Simulation summary

Formula  Case  Theory  Remark  Mean Born effective charge of Sc [e]  Mean Born effective charge of Hf [e]  Mean Born effective charge of O [e]
t-phase (P42/nmc) HfO₂ with Sc dopants on 6.25% of cation sites and both compensating (1.56%) and uncompensated (3.12%) vacancies on the O sublattice  fully relaxed, single Hf₃₀Sc₂O₆₁ SQS  r²SCAN+rVV10  the tetragonal cell is distorted, and is tetragonal only on average  3.50  5.11  -2.63